With optB88-vdW//rev-vdW-DF2, we obtain for the reaction W((CH3)3CN)2(CH3NCH2)(N(CH3)2)* → W((CH3)3CN)2(N(CH3)2)* + CH3NCH2* on Si-terminated tetragonal WSi2(112) (remark: this method puts whole depositions too far uphill; the surface itself rearranges) a ΔE$_{rxn}$ (species adsorbed separately) of -0.82 eV.
With transition-state theory on rev-vdW-DF2//r2SCAN+rVV10, we obtain for the reaction Hf(NMe2)4 → C8H23HfN4* + H* (by C-H scission; Hf(NMe2)4 = tetrakis(dimethylamido)hafnium) at a full inhibitor layer of iodoethane (bound by EtI → C2H4* + I* + ½ H2; 2.7 per nm²) on clean W(110) surface (1.48 nm² cell, gas at 10 Pa) (remark: not checked against measurements; the inhibitors move aside, over an unknown barrier; with estimated vibrations) an Arrhenius parameter E$_a$ for the rate constant from the adsorbed state at 250 °C of 1.07 eV, a log10 of the first-order rate constant for reaction of the adsorbed species, in s⁻¹, at 250 °C of -1.8, a common logarithm of the rate coefficient for the reverse process (per second) at 250 °C of 7.5 and a log10 of the reactive sticking coefficient at 250 °C of -15.5.
With HSE06, we obtain for substitutional N on the S site in freestanding 1T-PtS$_2$ monolayer (remark: such values missed their lab check) a transition level ε(0/+) measured from the VBM of -0.15 eV, a transition level ε(0/+) measured down from the CBM of 2.84 eV, a CTL (+1/0) w.r.t. vacuum of -7.17 eV, a transition level ε(-/0) measured from the VBM of 2.24 eV, a transition level ε(-/0) measured down from the CBM of 0.45 eV and a CTL (0/-1) w.r.t. vacuum of -4.78 eV.
With PBEsol, we obtain for the Σ55 (756)[11-2] symmetric tilt grain boundary in bcc Mo (remark: the same calculation in r2SCAN missed its lab check) a grain boundary energy of 2.056 J/m².
Calculations on a top In atom (originally bonded to 6 F) carrying 2 CO on (01-12) surface of InF$_3$ (1.17 nm² cell) with r2SCAN+rVV10 (remark: a state may be metastable) yield a net Bader charge on the In atom of 2.15 e, a sum of the Bader charges of the ligands of 0.13 e, a Δz(In), outward positive of 0.18 Å, a shortest bond length between the In atom and the surface of 2.04 Å and a residual coordination number of the In atom to the surface of 5.
Calculations on gaseous SnH2(NH2)2 (name: diamidodihydridotin) with ωB97X-D3(BJ) yield a Sn partial atomic charge (Hirshfeld) of 0.54 e, a Hirshfeld charge of each terminal hydrogen attached directly to the central tin of -0.08 e and a Hirshfeld partial charge of each amido group of -0.19 e.
With r2SCAN, we obtain for interstitial H paired with Zr substituting for Cu in copper (Fm-3m) (108-site supercell, 2.07 Å apart, sharing 4 host neighbours, H beside 5 Cu) a shortest H-Cu interatomic distance of 1.70 Å.
Calculations on C$_2$H$_6$ on the 2×1 reconstructed Ge(100) surface terminated by one Cl per dimer atom (coverage 0.78 per nm², intact) with RPBE-D3//r2SCAN+rVV10 (remark: not checked against measurements) yield an E$_{ads}$ (negative for stable adsorption) of -0.17 eV.
Calculations on the reaction Ru(chd)(CO)3 → C9H7O3Ru* + H* (by C-H scission; Ru(chd)(CO)3 = tricarbonyl(1,3-cyclohexadiene)ruthenium) at a full inhibitor layer of acetic acid (bound by AcOH → C2H3O2* + ½ H2; 7.6 per nm²), less one molecule per cell, on clean Ru(0001) surface (1.57 nm² cell) with r2SCAN+rVV10 yield a C–H distance between the reacting atoms in the transition state of 1.91 Å, a H–Ru distance between the reacting atoms in the transition state of 1.75 Å and a C–Ru distance between the reacting atoms in the transition state of 4.34 Å.
Calculations on the aqueous reaction HF + Ge(OH)3(OGeF3) → GeF4 + Ge(OH)4 (undissociated molecules at 1 mol/L in pure water, no explicit solvent) with PBE0-D3(BJ)/SMD//B3LYP-D4 (remark: checked against only a few measurements; the continuum hydrates HF too weakly) yield a ΔG of reaction (25 °C) of -6.4 kJ/mol.
With transition-state theory on ωB97M-V//r2SCAN+rVV10, we obtain for the reaction O-H* + InEt3 → O-InEt2* + C2H6 (first ligand exchange) on hydroxylated (0001) surface of wurtzite-type ZnO, bearing 5.6 bridging OH groups per square nanometre (1.08 nm² cell) (remark: r2SCAN+rVV10 missed its lab check on barriers; the polar slab has an unscreened field) a log10 k (s⁻¹) for barrier crossing starting from an intermediate, 100 °C of 1.6, a log10 k (s⁻¹) for barrier crossing starting from an intermediate, 200 °C of 3.9, a log10 k (s⁻¹) for barrier crossing starting from an intermediate, 300 °C of 5.4 and a log10 k (s⁻¹) for barrier crossing starting from an intermediate, 400 °C of 6.4.
With r2SCAN ΔSCF on r2SCAN+rVV10 geometries, we obtain for an O atom (bonded to H and C; donating an H bond to O) of intact adsorbed EtCOOH on amorphous HfO2 with 6.7 OH per nm² (coverage 0.84 per nm²) (remark: not checked against measurements; one small patch, and a learned potential made the glass) a core-level O 1s binding-energy shift (relative to O bonded to H and C in gaseous EtCOOH) of -1.73 eV, an initial-state part of the O 1s shift (relative to O bonded to H and C in gaseous EtCOOH) of 0.08 eV and a final-state (screening) part of the O 1s shift (relative to O bonded to H and C in gaseous EtCOOH) of -1.81 eV.
Calculations on a single gas-phase pair of neutral Ar and Pd atoms (lowest electronic state found, head-on collision, by centre-of-mass energy) with scalar-relativistic CCSD(T) (remark: not checked against measurements) yield a turning-point distance for a collision energy of 1 eV of 1.979 Å, a turning-point distance for a collision energy of 3 eV of 1.794 Å, a turning-point distance for a collision energy of 10 eV of 1.554 Å, a turning-point distance for a collision energy of 30 eV of 1.307 Å, a turning-point distance for a collision energy of 100 eV of 1.029 Å and a turning-point distance for a collision energy of 300 eV of 0.804 Å.
Calculations on wurtzite GaN with Mg on 4.17% of the cation sites and Ti on 4.17% of the cation sites (stress-free, one quasi-random Ga44Mg2Ti2N48 cell) with PBEsol (remark: not checked against measurements) yield a squared thickness-mode coupling factor k_t² of 1.8 %.
With LAK on r2SCAN geometries, we obtain for an H atom (neighbours Zn at 1.69 Å (which has 3 O), Zn at 1.69 Å (3 O); nearest O at 2.68 and 2.79 Å) at an O vacancy holding one H (charge 0; as H on metal; the missing O was bonded to 2 Ga and 2 Zn; nearest metals Zn at 1.9 Å, Zn at 2.0 Å, Ga at 2.4 Å, Ga at 2.4 Å and Zn at 3.1 Å) in amorphous Ga-Zn oxide (Ga:Zn = 1:1) (remark: not checked against measurements; a learned potential made the glass; this form is never the stable one in HSE06) an isotropic part of the ¹H hyperfine tensor of 9 MHz, a weakest principal hyperfine coupling to the hydrogen-1 nucleus of 7.8 MHz, a middle eigenvalue of the ¹H hyperfine matrix (ordered by magnitude) of 8.3 MHz and a ¹H hyperfine interaction along the principal axis of strongest coupling of 10.9 MHz.
With transition-state theory on HSE06-D3(BJ)//r2SCAN+rVV10, we obtain for the reaction [C4H10N]H* + RuO4 → [C4H10N]ORuO2(OH)* at a full inhibitor layer of butylamine (bound by BuNH2 → C4H11N*; 1.7 per nm²) on amorphous Si3N4 with 4.3 NH2 and 4.3 NH per nm² (1.16 nm² cell, gas at 10 Pa) (remark: not checked against measurements; its edge-sharing tetrahedra may be unusually reactive; its electronic state is in doubt; one patch of a glass that a learned potential made; the adsorbed precursor is ionized, so this holds only at about one per cell; the slab has a lower form; with estimated vibrations) an Arrhenius parameter E$_a$ for the rate constant from the adsorbed state at 250 °C of 0.88 eV and a log10 of the first-order rate constant for reaction of the adsorbed species, in s⁻¹, at 250 °C of 2.8.
With PBEsol, we obtain for wurtzite-type Zn$_{0.67}$Mg$_{0.33}$O containing In at 8.33% of cation sites and charge-balancing cation vacancies at 4.17% of cation sites (stress-free, one quasi-random Zn26Mg16In4O48 cell) (remark: not checked against measurements) a lattice parameter a of 3.327 Å and a lattice parameter c of 5.000 Å.
With RPBE//rev-vdW-DF2, we obtain for the Ir(111) surface reaction step Zn(C2H5)(s) + IrCl3(s) → Zn(C2H5)Cl(s) + IrCl2(s), with (s) denoting an adsorbed surface species (remark: this method puts whole depositions too far uphill; a bond is so stretched that an adsorbate may be little more than its pieces) a ΔE$_{rxn}$ (species adsorbed separately) of -0.09 eV.
Calculations on the aqueous OH⁻ etch step that breaks the Al-N bond of [Al(OH)$_3$-NH$_2$]⁻ (model cluster for AlN in caustic solution) (3 further explicit waters, etchant at 1 mol/L, hydrolysis) with ωB97M-V/SMD//B3LYP-D4 (remark: this method missed its lab check; continuum solvation is poor at so high a charge; includes the metal's uptake of water; the metal may hold too few waters) yield a relative electronic energy of the pre-reactive complex (separated reactants set to zero) of -91.7 kJ/mol, a transition-state electronic energy for Al–N bond cleavage relative to separated reactants of -81.2 kJ/mol and a ΔE$_{elec}$ of the product complex vs. separated reactants of -99.2 kJ/mol.
With harmonic transition-state theory on r2SCAN+rVV10//rev-vdW-DF2, we obtain for C$_2$H$_4$* → 2 CH$_2$* on N/Ti-terminated TiN(100) (remark: the same calculation in rev-vdW-DF2 missed its lab check on barriers) a log10(k$_f$/s⁻¹) at 200 °C of -13.2, a log10(k$_f$/s⁻¹) at 300 °C of -8.8, a log10(k$_f$/s⁻¹) at 400 °C of -5.7, a log10 of the reverse reaction rate per site in s⁻¹ at unit coverages and 300 °C of 8.2 and a log10 of the reaction probability per gas-surface collision at 300 °C of -19.8.
Calculations on a hexagonal wurtzite Al$_{0.67}$Sc$_{0.33}$N(0001) slab between the Ti-terminated (111) surfaces of two TiN electrodes shorted together (8 cation planes thick, ordered alloy with zigzag chains of the rarer cation, rock-salt TiN strained to fit the film, abrupt single-domain model, with 1 N added for each outermost cation at its top interface, at the bottom electrode) with PBEsol with a finer k-mesh on r2SCAN+rVV10 geometries (remark: the same calculation in r2SCAN+rVV10 missed its lab check; the electrode is strained by up to 5.6%; an electrode reconstructed; includes any change in the interface's bonding) yield a Φ$_n$(P away from electrode) − Φ$_n$(P toward electrode) of -0.87 eV.
With transition-state theory on r2SCAN+rVV10, we obtain for the reaction O-Hf(C5H5)(NMe2)2* + H2O → O-Hf(C5H5)(NMe2)(OH)* + HNMe2 (co-reactant's ligand exchange; following O-H* + HfCp(NMe2)3 → O-Hf(C5H5)(NMe2)2* + HNMe2; the grafted Hf is bonded to one O of the surface) on amorphous Ta$_2$O$_5$ with 4.7 OH/nm² (1.27 nm² cell) (remark: this method missed its lab check on barriers; a higher saddle may lie on the way; a lower path may exist; one patch of a glass that a learned potential made; the barrier may be largely the molecule's release from another site; the products lie above the transition state) a common logarithm of the barrier-crossing frequency per free site, in s⁻¹, from the gas at 1 Torr and 100 °C of 5.0, a common logarithm of the barrier-crossing frequency per free site, in s⁻¹, from the gas at 1 Torr and 200 °C of 4.3, a common logarithm of the barrier-crossing frequency per free site, in s⁻¹, from the gas at 1 Torr and 300 °C of 3.8, a common logarithm of the barrier-crossing frequency per free site, in s⁻¹, from the gas at 1 Torr and 400 °C of 3.4, a log₁₀ of the first-order rate constant for reaction from the adsorbed state, in s⁻¹, at 100 °C of 5.9 and a log₁₀ of the first-order rate constant for reaction from the adsorbed state, in s⁻¹, at 200 °C of 7.2.
With r2SCAN, we obtain for a Ga atom (bonded to 4 O at 1.79 to 1.89 Å) in amorphous InGaZnO4 of low density (5.24 g/cm³) (defect-free, quenched sample 8) (remark: such values missed their lab check; a learned potential made the glass) a ⁷¹Ga C_Q of 18.4 MHz and an asymmetry parameter η of the electric field gradient tensor of 0.78.
With r2SCAN-D4//ωB97X-D3(BJ), we obtain for an oxidative-addition intermediate for Ni(CO)$_3$(g) + SiH$_4$(g) → NiH(SiH$_3$)(CO)$_3$(g) (singlet, with both the old and the new bonds) (remark: not checked against measurements) a H(298 K) − ΣH(free reactants, 298 K) of -45.7 kJ/mol.
Calculations on the gas-phase ligand exchange RhF6 + Al(CH3)2Cl → RhClF5 + Al(CH3)2F with ωB97M-V//ωB97X-D3(BJ) (remark: not checked against measurements) yield a ΔH$_r$(T = 298 K) of -75.9 kJ/mol, a reaction Gibbs energy Δ$_r$G at 100 °C and 1 bar of -87.3 kJ/mol, a reaction Gibbs energy Δ$_r$G at 200 °C and 1 bar of -90.2 kJ/mol, a reaction Gibbs energy Δ$_r$G at 300 °C and 1 bar of -93.1 kJ/mol and a reaction Gibbs energy Δ$_r$G at 400 °C and 1 bar of -95.9 kJ/mol.
With r2SCAN, we obtain for a complex of aluminum at a substitutional site and an oxygen interstitial defect (Al$_{Si}$–O$_{i}$) in diamond cubic silicon (charge -1, C1 but nearly Cs symmetry, local vibrational mode: the 2nd highest of 2) a fraction of the mode's kinetic energy localized on the defect's Al atom of 0.48, a fraction of the mode's kinetic energy on a Si atom 1.59 Å from the defect's O atom of 0.41, a fraction of the mode's kinetic energy localized on the defect's O atom of 0.08 and an angle between ⟨111⟩ and the displacement of the defect Al atom of 16 degrees.
Calculations on a full inhibitor layer of aniline (bound by aniline → C6H6N* + H*) on bare RuO$_2$(110) slab (1.18 nm² cell, 1.7 molecules per nm²) with rev-vdW-DF2//r2SCAN+rVV10 (remark: r2SCAN+rVV10 missed its lab check on layers' densities and losses; another form of the layer is likelier; its electronic state is in doubt) yield an average ΔE of reaction per molecule of -2.27 eV and a reaction energy for returning the most weakly bound molecule to the layer of -2.30 eV.
Calculations on gaseous TaMe5 (name: pentamethyltantalum) with binary-encounter-Bethe (BEB) theory on Hartree-Fock orbitals with an ωB97M-V threshold (remark: not checked against measurements; Hartree-Fock's electronic state may differ from DFT's) yield an electron-impact total ionization cross section (TICS) at 70 eV of 20.6 Å², an electron-impact total ionization cross section (TICS) at 100 eV of 19.8 Å², an electron-impact total ionization cross section (TICS) at 200 eV of 15.5 Å², an electron-impact total ionization cross section (TICS) at 500 eV of 8.95 Å² and an electron-impact total ionization cross section (TICS) at 1000 eV of 5.40 Å².
With HSE06 on r2SCAN geometries, we obtain for an O atom (bonded to 4 In; 3.90 Å from the defect) at an O vacancy holding one H (charge -1; as H on metal; the missing O was bonded to 3 In; nearest metals In at 1.4 Å, In at 1.9 Å, In at 2.3 Å, In at 3.1 Å and In at 3.8 Å) in In$_2$O$_3$ with an amorphous structure (remark: such values missed their lab check; a learned potential made the glass; metals trap two of the electrons, and in HSE06 such forms are almost never as stable as charge +1) a NQCC C_Q for ¹⁷O of 2.88 MHz.
Calculations on the reaction WOCl4 → WOCl3* + Cl* (with one of the surface's O pulled off it and onto the W in the product's settled form) on amorphous Al2O3 with 7.2 OH per nm² (1.11 nm² cell, gas at 10 Pa) with transition-state theory on optB88-vdW//r2SCAN+rVV10 (remark: r2SCAN+rVV10 missed its lab check on sticking probabilities; a higher saddle may lie on the way; includes a surface proton's move; one patch of a glass that a learned potential made; other bonds change too; the slab has a lower form; with estimated vibrations) yield a log10 of the first-order rate constant for reaction of the adsorbed species, in s⁻¹, at 250 °C of 6.0.
Calculations on a Zn atom (bonded to 4 O; 3.78 Å from the defect) at an O vacancy (charge 0; the missing O was bonded to 1 In, 1 Ga and 2 Zn; nearest metals Ga at 1.7 Å, Zn at 1.7 Å, In at 1.8 Å, Zn at 2.3 Å and In at 3.4 Å) in amorphous In-Ga-Zn oxide (In:Ga:Zn = 1:1:2) with r2SCAN (remark: not checked against measurements; a learned potential made the glass; with the core hole its sign may differ) yield an initial-state Zn 1s core-level binding energy shift relative to the Zn average in the defect-free film of 0.25 eV and an initial-state Zn 1s core-level binding energy shift relative to the same atom in the defect-free structure of 0.01 eV.
Calculations on the gas-phase silylation BCl3 + Si2Cl6 → BCl2SiCl3 + SiCl4 with transition-state theory with Eckart tunneling on PW6B95-D3(BJ)//ωB97X-D3(BJ) (remark: not checked against measurements) yield a log10 of the bimolecular rate constant in cm³/(molecule·s) at 100 °C (high-pressure limit) of -46.8, a log10 of the bimolecular rate constant in cm³/(molecule·s) at 200 °C (high-pressure limit) of -40.2, a log10 of the bimolecular rate constant in cm³/(molecule·s) at 300 °C (high-pressure limit) of -35.8 and a log10 of the bimolecular rate constant in cm³/(molecule·s) at 400 °C (high-pressure limit) of -32.6.